Calculated properties

When trigonal RaZn2P2 (P-3m1, no. 164) is calculated with r²SCAN, the mass density is 6.04 g/cc, the formation energy with respect to competing phases is 63 meV atom⁻¹ and the cohesive energy is 2.94 eV/atom.
When Ir2BeB2 (I4/mmm) is calculated with r²SCAN, the mass density is 13.86 g/cc, the cohesive energy is 6.55 eV/atom and the DOS(EF) is 0.146 per eV per atom.
We ran r²SCAN on hexagonal ThB2 (P6/mmm, no. 191) and found that its mean atomic volume is 13.6 Å³ per atom.
When trigonal SrHf2N3 (P-3m1, no. 164) is calculated with GGA-PBEsol, the resistivity ρ at 300 K is 21.5 μΩ·cm.